Calculated properties

gaseous GaMe2(iBu), name: isobutyldimethylgallium | G0W0@ωB97X-D3(BJ)//ωB97X-D3(BJ) (remark: not checked against measurements) | binding energy of occupied level 8 counted down from the HOMO, degenerate levels counted once 13.8 eV | binding energy of occupied level 9 counted down from the HOMO, degenerate levels counted once 14.6 eV | binding energy of occupied level 10 counted down from the HOMO, degenerate levels counted once 15.0 eV | binding energy of occupied level 11 counted down from the HOMO, degenerate levels counted once 15.7 eV | binding energy of occupied level 12 counted down from the HOMO, degenerate levels counted once 18.6 eV | binding energy of occupied level 13 counted down from the HOMO, degenerate levels counted once 21.5 eV
glassy In$_2$O$_3$, O atom (bonded to 3 In; 3.46 Å from the defect) at interstitial H (charge +1; as a hydroxyl; nearest metals In at 2.6 Å, In at 2.7 Å, In at 3.1 Å, In at 3.3 Å and In at 3.4 Å) | HSE06 on r2SCAN geometries (remark: such values missed their lab check; a learned potential made the glass; includes a lasting rearrangement of the glass) | ¹⁷O C_Q 4.52 MHz
substitutional Mn on the Sc sublattice at the Al$_3$Sc(111)/Si-terminated 3C-SiC(111) coincidence interface, 1 solute per 1.16 nm², 4:13 surface unit cell match, twist angle 13.9°, SiC strain 4.1% and 4.1% | RPBE (remark: the same calculation in r2SCAN missed its lab check; an idealized interface, with no sites tried inside the SiC; the conductor would break within itself first) | change in ideal work of separation per segregant atom, Rice-Wang thermodynamic model, segregant on the Al$_3$Sc fracture surface (negative if embrittling) 0.82 eV
reaction N2H4* → 2 NH2* on Ir(211) precovered with 1.6 hfac per nm², 1.82 nm² cell, hfac: hexafluoroacetylacetonate | rev-vdW-DF2 (remark: this method missed its lab check on clean surfaces' barriers; the clean surface's cell may differ in width) | transition-state destabilization relative to the clean surface, both energies referenced to the gas (positive = less stable) -0.61 eV